Computed values

Formula, Space group, Case, Functional, Remark, Result
ordered Cd0.375Hg0.375Zn0.25Se, Cmm2, "Sb_Se defect (next to 2 Cd, 1 Hg and 1 Zn), 1 in every 16 substituted", AM05, doubtful: it includes the strain energy of another functional's geometry, substitutional energy 1.8 eV
Zn5CdS5Se, P2, -, PBEsol, -, effective mass of electrons 0.15 m_e
Nb8Ir, I4/mmm, -, HSE06, -, theoretical band gap 0.0 eV
Ca2Pt2In, C2/c, -, PET-OMAD-S (machine-learned potential), -, average volume per atom 22 Å^3/atom
Cu2ZnSiS4, Pmn21, "Pb substituting for Zn, 1 in 4", PBEsol, -, substitutional energy 1.4 eV
Sb2TeSe2, C2/m, -, BEEF-vdW, -, E_form -0.2 eV/atom
Bi2SSeI2, -, "Te_I defect (site 2 of 2) in a sheet, 1 in every 12 substituted", HSE06, doubtful, E_vac − E_VBM 6.5 eV
LaH2F, P63mc, -, PBEsol, -, average volume per atom 12 Å^3/atom